Computed values

Zr2V3Ir in P63/mmc / PET-OMAD-S (machine-learned potential) / bulk modulus: 157 GPa
tetragonal HfNiSi₂ in P4/nmm / DFT (r2SCAN) / volume: 14.8 Å³/atom
triclinic SbAlTe₃ in P-1 / N12-SX / calculated smallest direct gap: 0.374 eV
KCNS in Pbcm, neutral S vacancy, 32-atom cell / DFT (r2SCAN) / mean outward shift of the defect site's first shell of neighbours: -0.157 Å / largest shift of a host atom: 0.335 Å